Simulation summary

Compound	Space group	System	Functional	Result
Co<sub>3</sub>Pd<sub>2</sub>Ni<sub>3</sub>	R3m, no. 160	-	PET-OMat-S (machine-learned potential)	minimum optical phonon frequency ω<sub>min</sub> at the Γ point (imaginary modes negative) 48.35 cm-1
Cr2Ir	Fd-3m	neutral O interstitial, 24-atom cell, Ir-rich	r2SCAN	formation energy E<sub>f</sub> 1.07 eV
Y<sub>6</sub>PtIn<sub>2</sub>	P-62m, no. 189	germanium atom occupying an indium lattice site (Ge<sub>In</sub>), 1 of 6 replaced	HSE06	electronic DOS in a window of about ±0.4 eV centered on the Fermi energy 0.950 states/eV per atom
(100) BaAu<sub>3</sub>Si surface	I4mm, no. 107	d<sub>slab</sub> = 7.0 Å	r2SCAN	average nearest-neighbor distance 2.616 Å; vertical distance between the film's topmost and bottommost nuclei 4.884 Å; shortest interatomic distance d<sub>min</sub> 2.384 Å